Computed values

| formula | symmetry | system | method | remark | result |
|---|---|---|---|---|---|
| (110)-oriented silicon with hydrogen surface termination outside the reaction site | - | band of the Ge-Si stretch of SiH bonded to two Cl and Ge (mixed with the skeletal bend at SiH bonded to two Cl and Ge; one mode per cell) at the reacting site after the step SiH2Cl2(g) → SiHCl2* + H* (at two bonded surface atoms (bare Ge and bare Ge)), 1.3 nm² cell | PBEsol | not checked against measurements; the product may have lower forms | infrared intensity (per cell, field normal to the surface) 0.1 km/mol |
| conversion of the ring species cyclo[CH(SiH2)CHCHCHCH]* to cyclo[CH(SiH)CHCHCHCH]* with release of H* onto Ni/Si-terminated NiSi(111) | - | - | RPBE//rev-vdW-DF2 | not checked against measurements | reaction energy (each species adsorbed separately) -0.34 eV |
| hydroxyl-covered (0001) face of alpha-Al2O3 bearing 15.3 bridged OH groups per square nanometre | - | surface O atom (bonded to 2 Al, and to Hf of the adsorbate; level with the adsorbate-free surface's top heavy atom; one of 2 alike) beside the adsorbed product of the step O-H* + O-Hf(NEtMe)3* → (O)2Hf(NEtMe)2* + HNEtMe (earlier: Hf(NEtMe)4 binds at O-H and loses NEtMe as HNEtMe), coverage 0.73 per nm² | r2SCAN on r2SCAN+rVV10 geometries | the product may have lower forms | Bader charge of O (ground state) -1.44 e; Bader charge of O (with the core hole, counting its charge) -0.85 e; range of the initial-state O 1s shifts over the like atoms (highest less lowest) 0.17 eV |
| initially unpassivated NiAl(110) with chlorine adsorbed to an areal density of 13.0 atoms/nm² | - | 0.92 nm² cell | rev-vdW-DF2//r2SCAN+rVV10 | a rebuilt layer, which a real surface needn't reach; r2SCAN+rVV10 missed its lab check on level shifts | work function 6.28 eV; change in work function from the unmodified surface 1.39 eV |
| gaseous TiCl(NMe2) | - | name: chloro(dimethylamido)titanium | binary-encounter-Bethe (BEB) theory on Hartree-Fock orbitals with an ωB97M-V threshold | not checked against measurements; Hartree-Fock's electronic state may differ from DFT's | total electron-impact ionization cross section at 8 eV 0.115 Å²; total electron-impact ionization cross section at 10 eV 0.394 Å²; total electron-impact ionization cross section at 12 eV 0.932 Å²; total electron-impact ionization cross section at 15 eV 2.60 Å²; total electron-impact ionization cross section at 20 eV 5.75 Å²; total electron-impact ionization cross section at 30 eV 10.2 Å² |
| Ru(tmm)(CO)2 adsorbed on Ru(0001) | - | tmm: trimethylenemethane | r2SCAN+rVV10//rev-vdW-DF2 | the same calculation in rev-vdW-DF2 missed its lab check | formation energy (against Ru(s), CH4(g), H2O(g) and H2(g)) 5.90 eV |
| pristine Cu(100) | - | ordered monolayer of the alkyne C20H38 (R-C≡CH → RCC* + ½ H2, R = octadecyl), 3.94 molecules per nm², 1 per cell | rev-vdW-DF2 | - | number of gauche bonds in the tails 0 per cell; mean number of bonds to the surface 6 per molecule; mean bond length from the molecule's C to the surface's Cu 2.12 Å |
| a-In–Ga–Zn–O with cation ratio In:Ga:Zn = 5:1:6 | - | Zn atom (bonded to 4 O; 3.37 Å from the defect) at interstitial H (charge +1; as a hydroxyl; nearest metals Zn at 2.4 Å, Zn at 2.5 Å, In at 2.5 Å, Zn at 2.5 Å and Ga at 2.6 Å) | r²SCAN | not checked against measurements; a learned potential made the glass; without the cell's charged background, about 0.2 eV higher per unit of positive charge; with the core hole its sign may differ | initial-state Zn 1s binding-energy shift (relative to its element's mean in the defect-free film) 0.31 eV; initial-state Zn 1s binding-energy shift (relative to the same atom without the defect) 0.08 eV |
| bare W(110) surface | - | reaction CHO2* → CHO* + O* at a full inhibitor layer of HCOOH (bound by HCOOH → CHO2* + ½ H2; 7.4 per nm²), 1.48 nm² cell | RPBE//r2SCAN+rVV10 | r2SCAN+rVV10 missed its lab check on layers' densities and losses; a higher saddle may lie on the way | activation barrier 1.77 eV |
| an N dangling bond (backed by three Ga) with added F near the interface of Al2O3 on GaN(0001) | - | 1.3 Å into the GaN from interface 2, the N face, (000-1), of GaN against Al2O3 | HSE06 | one site in one model; the site was built around H, so may be tight; a lower structure may be missing; the passivant doesn't stay bonded at the defect; the defect moves or rebonds away from this site; not checked against measurements | binding energy (positive if bound) relative to interstitial F 5.1 Å into the GaN (Fermi level at mid-gap of GaN) 2.03 eV; binding energy (positive if bound) relative to interstitial F 5.1 Å into the GaN (Fermi level at the CBM of GaN) 1.66 eV |
| bare m-HfO2(-111) surface | - | etch step CH2F2(g) → CH2F (on 1 Hf and 1 O) + F (on 1 Hf) (CH2F2 breaking its C-F bond), 1.31 nm² cell | rev-vdW-DF2//r2SCAN+rVV10 | not checked against measurements | activation barrier (from the adsorbed state) 1.17 eV; transition-state energy (relative to the separated reactants) 0.52 eV; reverse barrier 2.52 eV; overall barrier (largest rise from any state to a later one) 1.17 eV |
| a-In–Ga–Zn–O with cation ratio In:Ga:Zn = 2:3:1 | - | O atom (neighbours Ga at 1.86 Å (which has 4 O), Ga at 1.91 Å (4 O), Ga at 1.94 Å (3 O); 2.65 Å from the defect) at an O vacancy (charge +1; the missing O was bonded to 2 In and 1 Ga; nearest metals Ga at 1.8 Å, In at 2.5 Å, In at 2.5 Å, Zn at 2.9 Å and Ga at 3.0 Å) | LAK on r2SCAN geometries | not checked against measurements; a learned potential made the glass; it may ionize in a larger cell; this form is never the stable one in HSE06 | isotropic ¹⁷O hyperfine coupling -79.4 MHz; principal ¹⁷O hyperfine value (smallest in size) -71.1 MHz; principal ¹⁷O hyperfine value (middle in size) -71.4 MHz; principal ¹⁷O hyperfine value (largest in size) -95.8 MHz |
| SiO2 (amorphous, Si-CH3 coverage 4.1 nm⁻²) | - | Cl atom (in Cl3Hf; bonded to Hf; one of 3 alike) of reacted HfCl4 (split into Cl3Hf (on O) and Cl (on Si)), coverage 0.69 per nm² | r2SCAN ΔSCF on r2SCAN+rVV10 geometries | not checked against measurements; one small patch, and a learned potential made the glass; other products may be lower | core-level Cl 2p3/2 binding-energy shift (relative to Cl bonded to Hf in gaseous HfCl4) -1.41 eV; initial-state part of the Cl 2p3/2 shift (relative to Cl bonded to Hf in gaseous HfCl4) -0.76 eV; final-state (screening) part of the Cl 2p3/2 shift (relative to Cl bonded to Hf in gaseous HfCl4) -0.65 eV |
| low-density amorphous InGaZnO4 (5.24 g/cm³) | - | O atom (bonded to 2 In, 1 Ga and 1 Zn; 3.90 Å from the defect) at interstitial H (charge -1; as a hydroxyl; nearest metals Ga at 2.3 Å, Zn at 2.6 Å, Ga at 2.7 Å, Ga at 3.0 Å and In at 3.6 Å) | r²SCAN | not checked against measurements; a learned potential made the glass; metals trap two of the electrons, and in HSE06 such forms are almost never as stable as charge +1; without the cell's charged background, about 0.2 eV higher per unit of positive charge; with the core hole its sign may differ | initial-state O 1s binding-energy shift (relative to its element's mean in the defect-free film) -0.18 eV; initial-state O 1s binding-energy shift (relative to the same atom without the defect) 0.07 eV |
| the gas-phase reaction AlF2I → AlF2 + I | - | - | CCSD(T)//PBE0-D3(BJ) | not checked against measurements | reaction enthalpy at 298 K 336.8 kJ/mol |
| electron-induced heterolytic cleavage of gas-phase NH into the N cation and the H anion | - | - | PBE0-D3(BJ)//ωB97X-D3(BJ) | not checked against measurements | thermochemical threshold energy at 0 K 17.58 eV |
| gas-phase reaction Hf(CH3)2Cp2 + B(OH)(OSiH3)2 → Hf(OB(OSiH3)2)(CH3)Cp2 + CH4 | - | second reactant: a molecular model of boron's hydroxyl; surface modeled: silica | r2SCAN-D4//ωB97X-D3(BJ) | not checked against measurements | activation enthalpy at 298 K (from separated reactants, singlet path) 14.2 kJ/mol |
| Hf | P63/mmc | slip by 1/3[1-100] on (0001), under 2% compressive biaxial strain in the plane | r²SCAN | not checked against measurements; this method probably overstates the magnetism | unstable stacking fault energy (relaxed only along the normal) 490 mJ/m²; fraction of the slip at the energy's maximum (relaxed only along the normal) 0.67; greatest restoring stress (relaxed only along the normal) 6.33 GPa; fault energy after the whole slip (relaxed only along the normal) 331 mJ/m² |
| H interstitial in amorphous In-W-O (In:W = 5:1) | - | charge +1, as a hydroxyl whose O is bonded to In at 2.16 Å, In at 2.17 Å, with the next O 2.25 Å from H | r²SCAN | a learned potential made the glass; this method's wavenumbers just missed their lab check | harmonic O-H stretch wavenumber 3696 cm-1; O-H bond length 0.969 Å; Bader charge of H 0.58 e |
| C2H4* → 2 CH2* on Co(0001) | - | - | harmonic transition-state theory on r2SCAN+rVV10//rev-vdW-DF2 | the same calculation in rev-vdW-DF2 missed its lab check on barriers | log10 of the forward rate constant in s⁻¹ (200 °C) 3.4; log10 of the forward rate constant in s⁻¹ (300 °C) 5.1; log10 of the forward rate constant in s⁻¹ (400 °C) 6.2; log10 of the backward rate constant in s⁻¹ (300 °C, per site at unit coverages) 10.9; log10 of the reaction probability per collision from the gas (300 °C) -0.3 |
| hydroxylated m-ZrO2(-111), bridging OH coverage 4.5 nm⁻² | - | MoO2Cl2 adsorbed on a full inhibitor layer of aniline (bound by aniline + OH* → C6H6N* + H2O; 2.3 per nm²), less one molecule per cell,, 1.33 nm² cell, gas at 10 Pa | transition-state theory on rev-vdW-DF2//r2SCAN+rVV10 | not checked against measurements; with estimated vibrations | log10 of the equilibrium fractional coverage by the intact molecule, ignoring reactions (400 °C) -1.4 |
| CH3C(a) → CH3(a) + C(a) on the platinum (111) surface | - | - | optB88-vdW//rev-vdW-DF2 | not checked against measurements | reaction energy (each species adsorbed separately) 0.91 eV |
| Zn + Zr system (two neutral atoms in free space) | - | lowest electronic state found, relative to the separate atoms | scalar-relativistic PBE0 | not checked against measurements | interaction energy (1.3 Å apart) 36.39 eV; interaction energy (1.4 Å apart) 24.57 eV; interaction energy (1.5 Å apart) 16.71 eV; interaction energy (1.6 Å apart) 11.36 eV; interaction energy (1.8 Å apart) 5.106 eV; interaction energy (2 Å apart) 2.009 eV |
| the gas-phase reaction MoOF4 + Si(CH3)(OSiH3)3 → MoO(CH3)F3 + SiF(OSiH3)3 | - | second reactant: a molecular model of a methyl; surface modeled: a low-k organosilicate | ωB97M-V//ωB97X-D3(BJ) (ωB97X-V for some structures) | another of the model's groups binds in the highest saddle, which may lie too low | Eckart tunneling factor at the highest transition state (100 °C) 1; Eckart tunneling factor at the highest transition state (200 °C) 1; Eckart tunneling factor at the highest transition state (300 °C) 1; Eckart tunneling factor at the highest transition state (400 °C) 1 |